Crystal & Space group & System & Method & Result & measured \\
\hline
Sc$_2$S$_3$ & Pbcn & - & GW (G0W0@r2SCAN) & computed smallest direct gap 2.902 eV & Sc2S3 (Fddd): band gap 2.8 eV \\
Cs$_2$NaIrCl$_6$ & Fm$\bar{3}$m & under uniaxial strain of -0.8% in the [110] direction & GGA-PBEsol & static dielectric constant κ 7.0 & - \\
HfZrNb$_2$Ge$_2$ & I4mm & - & HISS & V/N 18.2 Å³/atom & - \\
Ag$_2$PbCl$_4$ & C2/m & lattice fixed to that of Ag$_2$PbBr$_4$ & HSE06 & computed VBM–CBM gap 3.93 eV & - \\